DFT results

r²SCAN+rVV10 gives the reaction N-SiH2Cl* + NH2 → N-SiHCl* + NH3 (hydrogen abstraction by a radical; following N-H* + SiH2Cl2 → N-SiH2Cl* + HCl; the grafted Si is bonded to one NH of the surface) on NH2/NH-terminated β-Si3N4(0001) (6.0 and 6.0 nm⁻², respectively) (simulation cell of area 1.50 nm²) a theoretical E_gap (thin slab, incl. surface states, before reaction) of 3.97 eV, a theoretical HOMO–LUMO gap of the thin slab at the TS (including surface states) of 1.25 eV and a theoretical HOMO–LUMO gap of the thin slab after reaction (including surface states, any gaseous by-product removed) of 2.10 eV.